First-principles data

## PbInPd4Mn2 [R-3m]
GGA-PBEsol results
formation energy: -0.24 eV per atom

## Sc3YLi4Te8 [C2/m]
HISS+SOC results
calculated band gap: 1.26 eV